Computed values

A (10-10) slab of Li3LaBi2 (about 12 Å thick, with In for the outermost Li) was studied in LDA (VWN), where its calculated E_gap equals 0.00 eV. Within DFT-HSE06, Cs3SnPb2Br9 (P-3m1, no. 164) is found to have a calculated E_gap of 1.56 eV. InGaSe2 (C2/m, no. 12) was studied in HSE06@PBE, where its calculated E_gap equals 1.27 eV. Within DFT (LDA), GeSe2 (I-42d, no. 122) is found to have a calculated E_gap of 1.48 eV. When GeSe2 (amorphous) is measured, the optical gap is 2.25 eV.